First-principles data

Calculations on bare Ru(10-10) following hydrogen adsorption, 17.4 × 10¹⁴ cm⁻² H added (0.92 nm² cell) with r2SCAN+rVV10 (remark: from a provisional projection; r2SCAN+rVV10's magnetism here may be an artefact) yield a H-Ru ICOHP (avg.), added H attached to 3 Ru of -1.56 eV and a mean ICOBI per H–Ru bond, added H with 3 Ru neighbours of 0.22.